DFT results

- β-Ga2O3 [C2/m]: SevenNet-l3i5+D3(BJ) (machine-learned potential) formation enthalpy -1.92 eV/atom; vs measured: formation enthalpy -1089 kJ/mol, or -2.257 eV/atom (298.15 K)